[r2SCAN+rVV10] amorphous InGaZnO4 with 6.9 OH per nm², band of the antisymmetric deformation of CH3 bonded to C (2 modes per cell) at the reacting site after the step O-H* + ZnEt2 → O-ZnEt* + C2H6, 1.2 nm² cell (remark: not checked against measurements; one small patch, and a learned potential made the glass; noisy force constants; the product may have lower forms): infrared intensity (per cell, field normal to the surface) = 1.7 km/mol
[GGA-PBEsol] β-Si₃N₄(0001) with 6.0 NH₂/nm² and 6.0 NH/nm², band of the umbrella of CH3 bonded to C (mixed with the wag of CH2 bonded to C and N; one mode per cell) at the reacting site after the step N-Hf(NH2)(NEtMe)2* + NH3 → N-Hf(NH2)2(NEtMe)* + HNEtMe (earlier: Hf(NEtMe)4 binds at N-H and loses NEtMe as HNEtMe, then NH3 replaces the grafted group's NEtMe with NH2, releasing HNEtMe), 1.5 nm² surface cell (remark: not checked against measurements; the product may have lower forms): infrared intensity (per cell, field normal to the surface) = 0.3 km/mol
[GGA-PBEsol] alpha-cristobalite SiO₂ (101) surface carrying 4.9 × 10¹⁴ single silanols/cm², band of the Si-O stretch of OH bonded to Hf and Si (one mode per cell) at the reacting site before the step O-HfI3* + H2S → O-HfI2(SH)* + HI (earlier: HfI4 binds at O-H and loses I as HI), 1.6 nm² surface cell (remark: not checked against measurements; less sure, as it couples to atoms that were held; rough, from few k-points): infrared intensity (per cell, summed over both in-plane directions) = 290 km/mol
[r2SCAN+rVV10] otherwise hydrogen-covered silicon (110) face, band of the Si-H stretch of SiH bonded to three Si (one mode per cell) at the reacting site after the step Si2H6(g) → SiH3* + SiH3* (at two bonded surface atoms (bare Si and bare Ge)), 1.3 nm² surface cell (remark: not checked against measurements; the product may have lower forms): infrared intensity (per cell, field normal to the surface) = 6.8 km/mol
[r2SCAN+rVV10] a-Al₂O₃ with 7.2 surface OH sites per nm², band of the O-H stretch of OH bonded to two Al (the lower in wavenumber of 2 such; one mode per cell), 1.1 nm² surface cell (remark: not checked against measurements; one small patch, and a learned potential made the glass): infrared intensity (per cell, field normal to the surface) = 37 km/mol
[GGA-PBEsol] otherwise hydrogen-covered germanium (110) face, band of the wag of BH2 bonded to two Ge (one mode per cell) at the reacting site after the step B2H6(g) → BH3* + BH3(g) (at two bonded surface atoms (bare Ge and bare Ge)), 1.4 nm² surface cell (remark: not checked against measurements; the product may have lower forms): infrared intensity (per cell, field normal to the surface) = 0.0 km/mol
[GGA-PBEsol] hydroxylated monoclinic ZrO2(-111), with 4.5 bridging OH per nm², band of the O-H stretch of hydrogen-bonded OH bonded to two Zr (one mode per cell) at the reacting site before the step O-HfCl3* + H2O → O-HfCl2(OH)* + HCl (earlier: HfCl4 binds at O-H and loses Cl as HCl), 1.3 nm² cell (remark: not checked against measurements; rough, from few k-points): infrared intensity (per cell, summed over both in-plane directions) = 700 km/mol
[GGA-PBEsol] bare InAs(110), band of the antisymmetric N-C stretch of CH3 bonded to N (one mode per cell) at the reacting site after the step SiMe3(NMe2) → SiMe3* + NMe2*, 1.6 nm² cell (remark: not checked against measurements; the product may have lower forms; rough, from few k-points): infrared intensity (per cell, summed over both in-plane directions) = 160 km/mol
[GGA-PBEsol] Ru(0001), with a quarter layer of O in hcp hollows (2×2), band of the rock of CH3 bonded to three Ru (the higher in wavenumber of 2 such; one mode per cell) at the reacting site after the step AlMe3 → AlMe2* + Me*, 1.0 nm² surface cell (remark: not checked against measurements; the product may have lower forms): infrared intensity (per cell, field normal to the surface) = 0.2 km/mol
[GGA-PBEsol] bare iridium (111) substrate, band of the rock of CH3 bonded to C (the 3rd highest in wavenumber of 3 such; 4 modes per cell) at the reacting site before the step ZnEt* → Zn* + Et* (earlier: ZnEt2 dissociates at its bond to Et), 1.0 nm² surface cell (remark: not checked against measurements): infrared intensity (per cell, field normal to the surface) = 1.8 km/mol
[rev-vdW-DF2] hydroxylated m-HfO₂(1̄11) with 2.3 terminal and 2.3 bridging OH groups per nm², band of the O-H stretch of hydrogen-bonded OH bonded to two Hf (one mode per cell) at the reacting site before the step O-H* + AlEt3 → O-AlEt2* + C2H6, 1.3 nm² surface cell (remark: not checked against measurements): infrared intensity (per cell, field normal to the surface) = 37 km/mol
[r2SCAN+rVV10] GaN(10-10), with one NH2 on each top Ga and one H on each top N, band of the N-H stretch of weakly hydrogen-bonded NH bonded to three Ga (one mode per cell) at the reacting site before the step N-H* + SiMe3(NMe2) → N-SiMe3* + HNMe2, 1.0 nm² cell (remark: not checked against measurements): infrared intensity (per cell, field normal to the surface) = 9.6 km/mol